Formula & Symmetry & Case & Method & Remark & Result \\
\hline
Ce in place of Hf at the 180° domain wall on (100) in polar orthorhombic (Pca21) Hf0.5Zr0.5O2 & - & with the tetragonal pattern reversed and the polar layers in register, cations ordered in planes that alternate along c, charge 0, defect at (0, 0, 0) of the non-polar parent's cell, one defect per 51 Å² of wall & PBEsol on r2SCAN+rVV10 geometries & not checked against measurements & abs(E$_{domain}$ 1 − E$_{domain}$ 2) of the defect 0.001 eV \\
interstitial B at the Σ7 (321)[-111] symmetric tilt grain boundary in CsCl-type NiAl & - & solute coverage 3.26 atoms/nm² & r²SCAN & - & d$_{min}$(B-Ni) 1.99 Å; d$_{min}$(B-Al) 2.22 Å; Bader charge of the B solute -1.58 e; change in grain boundary normal expansion with respect to the clean boundary 0.17 Å \\
bare Pt(111) & - & reaction [C6H7N]* + Ru(tmm)(CO)3 → [C6H7N]Ru(tmm)(CO)2* + CO (Ru(tmm)(CO)3 = tricarbonyl(trimethylenemethane)ruthenium) at a full inhibitor layer of aniline (bound by aniline → aniline*; 1.8 per nm²), 1.67 nm² cell, gas at 10 Pa & transition-state theory on rev-vdW-DF2//r2SCAN+rVV10 & not checked against measurements; the separated products may be too high; with estimated vibrations & −k$_B$ d ln k$_{des}$/d(1/T) of the gaseous product at 250 °C 1.93 eV; lg(k$_{des}$/s⁻¹) for gaseous product desorption, T = 250 °C -4.7 \\
baddeleyite-type hafnium oxide & - & F$_\text{O}$-H$_\text{i}$ associate, charge +1, spin 1/2, on the O site with 3 Hf at a mean 2.08 Å, about C1 symmetry, nucleus: O with 4 Hf at 2.12 to 2.29 Å, 2.13 Å from the atom with the most spin & r2SCAN on HSE06 geometries & this charge is never the stable one; the sign means little, as η is near 1 & ¹⁷O C$_Q$ 0.32 MHz \\
aqueous Si-C bond breaking with water as the reactant (Si(CH$_2$SiH$_3$)$_2$F-CH$_2$SiH$_3$ cluster for SiC or SiCO) & - & associative route in pure H₂O, 3 explicit waters in addition to the reactants & B3LYP-D4/C-PCM & this method missed its lab check & ΔG(lower → upper point) at T = 25 °C using the barrier-determining pair from ωB97M-V 195.8 kJ/mol \\
amorphous TiSi2O6 & - & one H2 molecule, at one cell's lowest site, centred 3.13 Å from the nearest atom of the undisturbed glass, closest contact H to O 2.84 Å & rev-vdW-DF2 on r2SCAN+rVV10 geometries & not checked against measurements; a learned potential made the glass & E$_{sol}$ (vs. free gas, < 0 if bound) -0.13 eV \\
pristine Mo(110) & - & reaction Hf(NMe2)4 → C8H23HfN4* + H* (by C-H scission; Hf(NMe2)4 = tetrakis(dimethylamido)hafnium) at a full inhibitor layer of bis(dimethylamino)dimethylsilane (bound by SiMe2(NMe2)2 → SiC6H17N2* + ½ H2; 2.0 per nm²), 1.54 nm² surface unit cell & rev-vdW-DF2//r2SCAN+rVV10 & not checked against measurements; a product has no bond to the surface, and might desorb; the inhibitors move aside, over an unknown barrier & reaction energy before product desorption, relative to the separated reactants 0.43 eV \\
NaPb3 & Pm-3m & r2SCAN structure & HSE & - & ρ₀λ product (constant mean free path approximation) 10.1 ×10⁻¹⁶ Ω m² \\
CH$_3$CN on Co(0001) & - & - & rev-vdW-DF2 & - & change in zero-point energy upon adsorption 0.02 eV; q$_{ads}$ (Bader) -0.80 e; work function change upon adsorption at one adsorbate per 0.85 nm² -0.58 eV; highest harmonic vibrational frequency of the adsorbate 3031 1/cm \\
Σ17 (530)/[001] symmetrical tilt grain boundary in fcc copper & - & - & LAK + Landauer transport & the same calculation in r2SCAN missed its lab check & areal resistance 0.141 fΩ m²; electron reflection coefficient R (mean) 14.0 %; Landauer conductance divided by cross-sectional area 0.9964 ×10¹⁵ S/m² \\
bare Rh(111) & - & surface Rh atom (bonded to 9 Rh, and to Si of the adsorbate; 0.1 Å above the adsorbate-free surface's top heavy atom) beside reacted SiH3 (split into SiH (on Rh) and 2 × H (on Rh)), coverage 1.01 per nm² & r2SCAN on r2SCAN+rVV10 geometries & other products may be lower & initial-state Bader charge of Rh (no core hole) -0.38 e; Bader atomic charge q(Rh) in the core-hole final state, hole charge counted -0.42 e \\
rhodium aluminide & #221 & B$_\text{i}$ diffusion & PBEsol on rescaled r2SCAN geometries & not checked against measurements & classical energy barrier to three-dimensional migration (no ZPE) 0.58 eV; migration energy E$_m$ for three-dimensional diffusion including r2SCAN ZPE 0.55 eV \\
O vacancy near the interface of SiO$_2$ on the polar faces of GaN & - & depth 1.2 Å in a-SiO$_2$ from interface 1 with the Ga face (0001) of GaN, site with 1 Ga and 1 Si neighbours & TASK & one site in one model; the same calculation in HSE06 missed its lab check & +2/0 trap level above the GaN valence band edge 1.72 eV \\
SiF$_4$ on the Mo/Si-terminated (110) surface of tetragonal MoSi$_2$ & - & - & r2SCAN+rVV10//rev-vdW-DF2 & the same calculation in rev-vdW-DF2 missed its lab check on binding energies & harmonic-oscillator adsorption free energy at 10 Pa, 200 °C 0.70 eV; harmonic-oscillator adsorption free energy at 10 Pa, 300 °C 0.92 eV; harmonic-oscillator adsorption free energy at 10 Pa, 400 °C 1.12 eV \\
amorphous indium zinc oxide with an atomic In:Zn ratio of 1:1 & - & O atom (bonded to 2 In and 2 Zn; 3.37 Å from the defect) at interstitial H (charge +1; as a hydroxyl; nearest metals Zn at 2.5 Å, In at 2.6 Å, In at 2.6 Å, Zn at 2.6 Å and Zn at 2.9 Å) & HSE06 on r2SCAN geometries & such values missed their lab check; a learned potential made the glass; includes a lasting rearrangement of the glass & electric quadrupole coupling constant C_Q of the O-17 nucleus 1.55 MHz \\
dissociative attachment process e + SiF$_2$Cl → F + SiFCl⁻ in the gas phase & - & - & r2SCAN-D4//ωB97X-D3(BJ) & not checked against measurements & thermodynamic energy threshold E$_{thr}$ at 0 K 3.91 eV \\
OH-terminated amorphous SiO$_2$ (4.1 OH nm⁻²) & - & reaction MoF6 → MoF5* + F* at a full inhibitor layer of trimethoxy(propyl)silane (bound by Si(nPr)(OMe)3 + H* → SiC5H13O2* + CH4O; 2.8 per nm²), less one molecule per cell,, 1.45 nm² surface unit cell & rev-vdW-DF2//r2SCAN+rVV10 & not checked against measurements; an unconfirmed saddle; one patch of a glass that a learned potential made; the slab has a lower form & transition-state energy referenced to the reactants at infinite separation 0.39 eV; surface reaction barrier starting from the adsorbed state 0.83 eV \\
Al-terminated θ-CuAl2(110) / about 10 Å of melt-quenched TaN / Al-terminated θ-CuAl2(110) junction & - & ensemble mean of 3 small samples, stack listed upward from the bottom, close-packed rows parallel & r²SCAN & this method missed its lab check; a learned potential made the glass; it has moments that may be an artifact & rigid work of separation at the weakest rigid cut 2.45 J/m^2; work of separation with relaxation, at the weakest rigid cut 2.25 J/m^2 \\
Ti(NMe2)4 adsorbed on bare Ti(0001) & - & molecularly adsorbed at 0.84 per nm² & rev-vdW-DF2 & the same calculation in r2SCAN+rVV10 missed its lab check; the program warned about an electronic state; at best metastable, as a reacted form is lower in r2SCAN+rVV10 & ΔE$_{ads}$ (negative means binding) -2.79 eV \\
Hf$_{0.5}$Zr$_{0.5}$O$_2$ (polar orthorhombic Pca2₁) doped with Al on 6.25% of the cation sublattice and charge-balanced by vacancies on 1.56% of O sites & - & coherent with the (111) plane of the polar phase at -1% biaxial strain, in its own most stable orientation, one SQS supercell (Hf$_{15}$Zr$_{15}$Al$_2$O$_{63}$) & DFT-LDA & not checked against measurements & smallest pseudocubic lattice constant 4.971 Å; length of the middle pseudocubic axis 4.980 Å; largest of the three pseudocubic cell lengths 5.157 Å \\
gaseous PO(OMe)2⁻ & - & singlet, anion of: dimethoxooxophosphorus & ωB97X-D3(BJ) & - & zero-point energy 2.402 eV \\
clean α-Al$_2$O$_3$(0001) & - & F atom (bonded to Al of the surface; one of 2 alike) of reacted SiF2 (split into Si (on O) and 2 × F (on Al)), adsorption density 0.73 nm⁻² & r2SCAN ΔSCF on r2SCAN+rVV10 geometries & not checked against measurements; other products may be lower & ΔBE(F 1s) vs. F bonded to Si in SiF$_2$(g) -4.31 eV; F 1s binding-energy shift excluding final-state relaxation, relative to F bound to Si in gaseous SiF$_2$ -3.34 eV; screening contribution to the F 1s binding energy shift with respect to F bound to Si in gaseous SiF$_2$ -0.97 eV \\
yttrium hexaboride & #221 & structure optimized with r2SCAN & PBEsol + Boltzmann transport with a constant mean free path & the same calculation in r2SCAN missed its lab check & normal Hall coefficient at 295 K (low field, negative for n-type conduction) -2.00 ×10⁻¹⁰ m³/C \\
zinc-blende aluminum phosphide & - & Be$_\text{Al}$ center, charge state -1, free-carrier scattering neglected, defect concentration 1 × 10²⁰ cm⁻³, T = 300 K, RTA & r2SCAN + T-matrix and Boltzmann transport & this method missed its lab check on dopants that give free carriers; the defect's scattering is probably a little low & vibrational frequency below which modes carry 50% of the phonon heat flux 2.8 THz; mean free path below which phonons carry 50% of the heat 250 nm \\